First-principles data

[crystal optics for second-harmonic generation (r2SCAN+rVV10's bands, shifted to HSE06's gap)] MgHgTe2 (I-42d, No. 122), wavelength: 10600: Poynting-vector walk-off ρ (optimal PM direction, λ = 10600 nm) = 0.4 °, optical anisotropy Δn (10600 nm) = 0.026, shortest phase-matching SHG output wavelength = 2092 nm